Calculations on a C atom (bonded to 3 H and N; one of 6 alike) of gaseous tris(dimethylamido)aluminium (Al(NMe2)3) (isolated molecule) with r²SCAN on r²SCAN+rVV10 geometries yield a ground-state Bader charge of C of 0.37 e and a Q_Bader of C (final state, incl. core-hole charge) of -0.73 e.
With r²SCAN on r²SCAN+rVV10 geometries, we obtain for a C atom (in CH3AlCl; bonded to 3 H and Al) of the adsorbed product of the step N-H* + AlMe2Cl → N-AlMeCl* + CH4 on AlN(10-10), with one NH2 on each top Al and one H on each top N (coverage 1.08 per nm²) (remark: the product may have lower forms) a ground-state Bader charge of C of -0.68 e, a Q_Bader of C (final state, incl. core-hole charge) of -1.35 e and an adsorbate Bader electron gain in the core-hole state (overstates charge transfer) of 0.15.
With r²SCAN on r²SCAN+rVV10 geometries, we obtain for a C atom (in C6H5S; bonded to H and 2 C, and to 2 Mo of the surface) of reacted PhSH (split into C6H5S (on Mo) and H (on Mo)) on clean Mo(110) (coverage 0.89 per nm²) (remark: other products may be lower) a ground-state Bader charge of C of -0.31 e, a Q_Bader of C (final state, incl. core-hole charge) of -1.23 e and an adsorbate Bader electron gain in the core-hole state (overstates charge transfer) of 0.82.
Calculations on a C atom (in C5H5; bonded to H and 2 C, and to Pt of the surface; one of 5 alike) of the adsorbed product of the step RuCp2 → Ru(C5H5)* + C5H5* on bare Pt(111) (coverage 0.94 per nm²) with r²SCAN on r²SCAN+rVV10 geometries (remark: the program warned about the relaxation's electronic state; the product may have lower forms) yield a ground-state Bader charge of C of -0.07 e, a Q_Bader of C (final state, incl. core-hole charge) of -1.14 e, an adsorbate Bader electron gain in the core-hole state (overstates charge transfer) of 0.90 and a spread of initial-state C 1s binding-energy shifts over like sites (maximum minus minimum) of 0.29 eV.
Calculations on a C atom (in C5HF6O2; bonded to O and 2 C; one of 2 alike) of reacted hexafluoroacetylacetone (enol) (split into C5HF6O2 (on Hf) and H (on O)) on hydroxylated m-HfO₂(1̄11) slab with 2.3 singly coordinated and 2.3 bridge-bonded OH groups per nm² of surface (coverage 0.76 per nm²) with r²SCAN on r²SCAN+rVV10 geometries (remark: other products may be lower) yield a ground-state Bader charge of C of 0.92 e.
Calculations on a C atom (in C2H6N; bonded to 3 H and N; 0.2 Å above the adsorbate-free surface's top heavy atom; one of 2 alike) of reacted Sn(NMe2)4 (split into C7H21N3Sn (with CH3 from the slab, with no bond to the surface) and C2H6N (on Si)) on α-cristobalite SiO₂(101) surface with 4.9 Si-CH₃ groups per nm² (coverage 0.61 per nm²) with r²SCAN on r²SCAN+rVV10 geometries (remark: other products may be lower) yield a ground-state Bader charge of C of 0.41 e, a Q_Bader of C (final state, incl. core-hole charge) of -0.76 e, an adsorbate Bader electron gain in the core-hole state (overstates charge transfer) of 0.10 and a spread of initial-state C 1s binding-energy shifts over like sites (maximum minus minimum) of 0.16 eV.
With r²SCAN on r²SCAN+rVV10 geometries, we obtain for a C atom (bonded to 2 C and N) of intact adsorbed aniline on Ru(0001)-(2×2) with 0.25 ML of O in hcp sites (coverage 0.99 per nm²) a ground-state Bader charge of C of 0.21 e, a Q_Bader of C (final state, incl. core-hole charge) of -0.89 e and an adsorbate Bader electron gain in the core-hole state (overstates charge transfer) of 0.54.
Calculations on an added C atom (bonded to 1 N at 1.37 Å and 5 Ti at 2.08 to 2.24 Å; in the electrode's outer plane) at C on O's site (in the electrode's outer plane) in a stack of TiN(001)–amorphous HfO₂–TiN(001) junction with O added at an areal density of 5.2 nm⁻² with DFT-r2SCAN (remark: one small model of the interface; the stack has a lower, rebuilt form; includes a wider rearrangement of the stack; atoms move off their sites) yield a ground-state Bader charge of C of -0.82 e.
With r²SCAN on r²SCAN+rVV10 geometries, we obtain for a C atom (bonded to H, 2 C and Ru, and to Ti of the surface; C-C 1.44 Å, C-Ru 2.22 Å, C-surface Ti 2.52 Å) of intact adsorbed RuCp2 on bare C54-TiSi2(001) (coverage 0.64 per nm²) (remark: the thin slab distorts; the surface is metastable, as it has a lower form; partly dissociated, with a bond stretched by over 18%) a ground-state Bader charge of C of -0.34 e, a Q_Bader of C (final state, incl. core-hole charge) of -1.28 e and an adsorbate Bader electron gain in the core-hole state (overstates charge transfer) of 0.71.
Calculations on a C atom (bonded to 3 H and C) of intact adsorbed MeCHO on clean W(110) (coverage 0.88 per nm²) with r²SCAN on r²SCAN+rVV10 geometries yield a ground-state Bader charge of C of -0.02 e, a Q_Bader of C (final state, incl. core-hole charge) of -1.11 e and an adsorbate Bader electron gain in the core-hole state (overstates charge transfer) of 0.50.
Calculations on a C atom (in C2H6AlO3; bonded to 3 H and O) of the adsorbed product of the step O-AlMe2* + O3 → O-AlMe(OOOMe)* (earlier: AlMe3 monomer binds at O-H and loses Me as CH4) on hydroxylated (0001) surface of α-Al₂O₃ with a bridging OH density of 15.3 nm⁻² (coverage 0.73 per nm²) with r²SCAN on r²SCAN+rVV10 geometries (remark: the product may have lower forms) yield a ground-state Bader charge of C of 0.46 e, a Q_Bader of C (final state, incl. core-hole charge) of -0.61 e and an adsorbate Bader electron gain in the core-hole state (overstates charge transfer) of 0.07.
Calculations on the C–Al complex (C(O)–Al(Zr)) in ordered Hf₀.₅Zr₀.₅O₂ (Pc, monoclinic) (polar orthorhombic phase, Hf and Zr in alternate (001) planes, charge +3, on the O site with 2 Zr at 2.04 to 2.16 Å and 1 Hf at 2.13 Å, atom: C with 2 O at 1.29 to 1.31 Å and 1 Al at 1.96 Å, part of the defect) with DFT-r2SCAN yield a ground-state Bader charge of C of 1.04 e.